Calculated properties

Calculations on Ta2N (P-31m) with GGA-PBE yield a mean density of states in a window of roughly ±0.2 eV centred on EF of 0.351 states/eV per atom.
With DFT-LDA, we obtain for MnRh (Pm-3m) a mean density of states in a window of roughly ±0.2 eV centred on EF of 0.770 states/eV per atom, a degree of spin polarisation around EF of 70.15 %, a GH of 99.70 GPa, a Young's modulus (Voigt–Reuss–Hill average) of 261.3 GPa, a C11 of 316.5 GPa and a C12 of 186.6 GPa.
With GGA-PBE, we obtain for CrWB2 (#38) (biaxially strained by +2.4% in the (100) plane) a mean density of states in a window of roughly ±0.2 eV centred on EF of 0.683 states/eV per atom, a mean Fermi velocity ⟨vF⟩ of 3.670 10⁵ m/s, an E(ε) − E(0) of 20.32 meV per atom and an average of the two in-plane principal stresses (tension taken as positive) of 13.52 GPa.
Calculations on W2CAl (#166) with GGA-PBEsol yield a mean density of states in a window of roughly ±0.2 eV centred on EF of 0.713 states/eV per atom and a mean Fermi velocity ⟨vF⟩ of 3.629 10⁵ m/s.
With GGA-PBE, we obtain for α-ZrSi (Pnma) a mean density of states in a window of roughly ±0.2 eV centred on EF of 0.265 states/eV per atom.
With WC, we obtain for AgCuAl2 (Cm) a mean density of states in a window of roughly ±0.2 eV centred on EF of 0.335 states/eV per atom and a mean Fermi velocity ⟨vF⟩ of 9.348 10⁵ m/s.
With revPBE, we obtain for Pt2Cu3Al5 (#123) (biaxially strained by -0.75% in the (001) plane) (remark: doubtful) a mean density of states in a window of roughly ±0.2 eV centred on EF of 0.282 states/eV per atom.
Calculations on Mo6IrPt (#200) ([110], [001] shear strain component = +2.25%) with GGA-PBE yield a mean density of states in a window of roughly ±0.2 eV centred on EF of 1.264 states/eV per atom, an E(ε) − E(0) of 1.276 meV per atom and a σ_shear of 1.170 GPa.
With DFT-LDA, we obtain for NbTi3Si4 (Pmmm) a mean density of states in a window of roughly ±0.2 eV centred on EF of 0.580 states/eV per atom.
With GGA-PBEsol, we obtain for Cd2SeTe (#166) a mean density of states in a window of roughly ±0.2 eV centred on EF of 0.324 states/eV per atom and a mean Fermi velocity ⟨vF⟩ of 4.585 10⁵ m/s.
Calculations on SiGa (I-4m2) (on the lattice of SiSn) with GGA-PBEsol yield a mean density of states in a window of roughly ±0.2 eV centred on EF of 0.560 states/eV per atom and a mean Fermi velocity ⟨vF⟩ of 9.740 10⁵ m/s.
Calculations on RuPt (#123) (biaxially strained by -0.8% in the (001) plane) with WC yield a mean density of states in a window of roughly ±0.2 eV centred on EF of 1.363 states/eV per atom, a mean Fermi velocity ⟨vF⟩ of 4.783 10⁵ m/s, an E(ε) − E(0) of 2.553 meV per atom and an average of the two in-plane principal stresses (tension taken as positive) of -3.679 GPa.